Task: estimate the DFT (PBE) result for Cl on the Se site (next to 3 W) in hexagonal TaWSe4 [No. 187] (under +0.5% of biaxial strain in the (0001) plane, 1 in 16).
Answer: electronic DOS in a window of about ±0.4 eV centered on the Fermi energy 0.388 states/eV per atom

Q: What does WC give for tetragonal FeNiZnSn (110) [No. 99] (8.6 Å film) (remark: doubtful: it includes the strain energy of another functional's geometry)?
A: The γ_surf is 1.11 J m⁻².

Q: What does DFT (PBE) give for tetragonal Ti2Mo2CN [No. 119]?
A: The electronic DOS in a window of about ±0.4 eV centered on the Fermi energy is 0.697 states/eV per atom.

Task: estimate the HSE06@PBE result for In2PAs [I-42d].
Answer: computed minimum direct band gap 0.813 eV

Task: estimate the DFT (PBE) result for a two-dimensional (2D) nanosheet of monoclinic NbS2Cl2 [No. 12] (1 layer).
Answer: ionization potential 5.61 eV

Task: estimate the DFT (PBE) result for monoclinic CoNiAl2 [No. 4].
Answer: atomic volume 12.3 Å³/atom

Q: What does DFT (PBEsol) give for tetragonal ordered Zr0.5Hf0.5N [No. 123]?
A: The unit cell dimension a is 3.199 Å, the c is 4.519 Å, the ρ is 10.69 g/cm3, the average distance from each atom to its closest neighbor is 2.259 Å and the mean interatomic distance between nitrogen and its 6 nearest neighbouring atoms is 2.261 Å.

Task: estimate the PBE+D3(BJ) result for triclinic ReSSe [No. 2].
Answer: unit cell dimension a 6.463 Å, unit cell dimension b 6.564 Å and c 6.936 Å

Q: What does PBE+D3(BJ) give for a sheet of CuBr2 (remark: doubtful)?
A: The work function Φ is 5.70 eV.

Q: What does PBE0@PBE give for the (001) surface of SnZnSi2O6 [C2/c] (7.7 Å film)?
A: The computed energy gap is 5.02 eV.

Q: What does DFT (PBEsol) give for MgGeN2 [P3m1] (under +1.6% of biaxial strain in the (0001) plane (on the ordered crystal's own axes))?
A: The unit cell dimension a is 3.260 Å and the c is 5.327 Å.

Task: estimate the TPSS result for Pb substituting for Al in V3Al [Pm-3n] (1 in 8) (remark: doubtful).
Answer: electronic DOS in a window of about ±0.4 eV centered on the Fermi energy 1.393 states/eV per atom, spin polarization near the Fermi level -0.36 % and net spin magnetic moment per cell 0.385 μB